Simulation summary

With HSE12s, we obtain for Br substituting for Te in La2NTe (space group Cccm) (1 in 8) a D(E) averaged from about 0.4 eV below to about 0.4 eV above E_F of 0.463 states/eV per atom.
Calculations on neutral Ti on the Sc site (site 3 of 5) in In3TiSc12 (space group P4/mmm, No. 123) (32-atom cell) with r²SCAN+rVV10 yield a D(E) averaged from about 0.4 eV below to about 0.4 eV above E_F of 1.358 states/eV per atom.
With HSE06, we obtain for Ta3Si2 (space group P4/mbm, No. 127) a D(E) averaged from about 0.4 eV below to about 0.4 eV above E_F of 0.421 states/eV per atom.
Calculations on a neutral Ti vacancy defect in RuWTaTi (space group P4mm, No. 99) (32-atom cell) with HSE06 yield a D(E) averaged from about 0.4 eV below to about 0.4 eV above E_F of 0.513 states/eV per atom.
Calculations on Ni substituting for Fe (next to 2 Fe and 10 Mn) in Mn13Fe3 (space group Amm2) (1 in 6) with PBEsol (remark: doubtful) yield a D(E) averaged from about 0.4 eV below to about 0.4 eV above E_F of 1.224 states/eV per atom, a spin polarization P close to the Fermi level of -2.99 %, a net μ_spin per cell of 2.456 Bohr magnetons and a maximum local spin moment of 1.422 Bohr magnetons.
With rSCAN, we obtain for a Ta-for-W substitution in W4ZrO12 (space group I4/mmm, No. 139) (1 in 8) a D(E) averaged from about 0.4 eV below to about 0.4 eV above E_F of 0.258 states/eV per atom.
Calculations on Ir2RhGa6 (space group P-3m1) with r²SCAN+SOC yield a D(E) averaged from about 0.4 eV below to about 0.4 eV above E_F of 0.404 states/eV per atom.
With vdW-DF2, we obtain for V4Cr (space group R-3m) a D(E) averaged from about 0.4 eV below to about 0.4 eV above E_F of 1.354 states/eV per atom.
Calculations on a neutral interstitial H atom in SnZr4C2Sb (space group P-6m2, No. 187) (32-atom cell) with vdW-DF2 yield a D(E) averaged from about 0.4 eV below to about 0.4 eV above E_F of 0.439 states/eV per atom.
With PBEsol, we obtain for neutral Cu on the Pd site in In4CuPd2 (space group R-3m, No. 166) (28-atom cell) a D(E) averaged from about 0.4 eV below to about 0.4 eV above E_F of 0.420 states/eV per atom.
Calculations on L21 SnRu2Zr with LDA yield a D(E) averaged from about 0.4 eV below to about 0.4 eV above E_F of 0.219 states/eV per atom.
Calculations on Hf substituting for Zr in YZr2N3 (space group P-3m1) (1 in 8) with N12 yield a D(E) averaged from about 0.4 eV below to about 0.4 eV above E_F of 0.281 states/eV per atom.
Calculations on V6Ga2CN (space group C2/m) with PBEsol yield a D(E) averaged from about 0.4 eV below to about 0.4 eV above E_F of 0.733 states/eV per atom and a ΔH_mix relative to V3GaC (Cmcm) and V3GaN (Cmcm) of -1.454 meV atom⁻¹.
Calculations on a neutral Rb vacancy defect in TcRb2Cl6 (space group Fm-3m, No. 225) (36-atom cell) with LDA yield a D(E) averaged from about 0.4 eV below to about 0.4 eV above E_F of 0.736 states/eV per atom.
With r²SCAN+rVV10, we obtain for a Pb-for-Bi substitution in BiAu7Ba2 (space group P-4m2, No. 115) (1 in 4) a D(E) averaged from about 0.4 eV below to about 0.4 eV above E_F of 0.325 states/eV per atom.
With r2SCAN, we obtain for a neutral Ni-on-Sb antisite (4-fold site) in Sr2Ni4SnSb3 (space group P-4m2) (30-atom cell) a D(E) averaged from about 0.4 eV below to about 0.4 eV above E_F of 0.658 states/eV per atom.
With LDA, we obtain for V2Al3 (space group Cmcm) a D(E) averaged from about 0.4 eV below to about 0.4 eV above E_F of 0.869 states/eV per atom.
With r2SCAN, we obtain for a neutral Nb vacancy defect (site 7 of 7) in Rh3Nb13 (space group Amm2, No. 38) (32-atom cell) a D(E) averaged from about 0.4 eV below to about 0.4 eV above E_F of 0.860 states/eV per atom.
Calculations on a Co-for-Ru substitution in Al3Ni2Ru2Ti (space group Amm2, No. 38) (25% Co) with SOGGA11 yield a D(E) averaged from about 0.4 eV below to about 0.4 eV above E_F of 0.533 states/eV per atom.
With optB88-vdW, we obtain for a neutral N vacancy defect (next to 3 Ca and 3 Nb) in Nb3HfCa4N8 (space group R-3m, No. 166) (32-atom cell) a D(E) averaged from about 0.4 eV below to about 0.4 eV above E_F of 0.325 states/eV per atom.
Calculations on a neutral Sc-on-Zr antisite in ScZr4 (space group C2/m) (30-atom cell) with PBEsol yield a D(E) averaged from about 0.4 eV below to about 0.4 eV above E_F of 1.396 states/eV per atom.
With LDA, we obtain for Pd3Ni2Ir4 (space group Immm, No. 71) a D(E) averaged from about 0.4 eV below to about 0.4 eV above E_F of 1.509 states/eV per atom.
With HSE06, we obtain for a neutral Sb vacancy defect in In7As5Sb2 (space group Immm, No. 71) (28-atom cell) a D(E) averaged from about 0.4 eV below to about 0.4 eV above E_F of 0.338 states/eV per atom.
With r2SCAN, we obtain for Br substituting for P in MoP (space group P3m1) (1 in 18) a D(E) averaged from about 0.4 eV below to about 0.4 eV above E_F of 0.385 states/eV per atom.
With mBEEF, we obtain for GaPt6Ti (space group P4/mmm, No. 123) a D(E) averaged from about 0.4 eV below to about 0.4 eV above E_F of 0.459 states/eV per atom.
Calculations on a Mn-for-Fe substitution (next to 8 Fe) in Fe5Si3 (space group Im-3m, No. 229) (20% Mn) with HSE06 yield a D(E) averaged from about 0.4 eV below to about 0.4 eV above E_F of 0.201 states/eV per atom, a spin polarization P close to the Fermi level of 95.83 %, a net μ_spin per cell of 3 Bohr magnetons and a maximum local spin moment of 3.308 Bohr magnetons.
Calculations on Hf2Zr2C2SO (space group P2/m) with SCAN yield a D(E) averaged from about 0.4 eV below to about 0.4 eV above E_F of 0.261 states/eV per atom.
With HSE06, we obtain for a neutral interstitial B atom in RuLa2Si (space group R3m, No. 160) (28-atom cell) (remark: doubtful: the average over energy may be far from the value at the Fermi level itself, and can even change the other way) a D(E) averaged from about 0.4 eV below to about 0.4 eV above E_F of 0.724 states/eV per atom.
Calculations on Ga3PdPt2Mg3 (space group P31m, No. 157) with rVV10 yield a D(E) averaged from about 0.4 eV below to about 0.4 eV above E_F of 0.331 states/eV per atom.
With HSE06, we obtain for a neutral Nb vacancy in TiNbAl2 (space group P4/mmm) (32-atom cell) a D(E) averaged from about 0.4 eV below to about 0.4 eV above E_F of 0.468 states/eV per atom.
Calculations on a Pt-for-Fe substitution (site 4 of 4) in Ni2Co5Fe7 (space group P4/mmm, No. 123) (14.3% Pt) with PBEsol+SOC yield a D(E) averaged from about 0.4 eV below to about 0.4 eV above E_F of 0.921 states/eV per atom, a net μ_spin per cell of 27.01 Bohr magnetons, a maximum local spin moment of 2.794 Bohr magnetons and a maximum absolute local orbital moment of 0.071 Bohr magnetons.
With PBEsol, we obtain for Ge substituting for Ga in Ba3Zn4Ga2 (space group C2/m) (16.7% Ge) a D(E) averaged from about 0.4 eV below to about 0.4 eV above E_F of 0.823 states/eV per atom.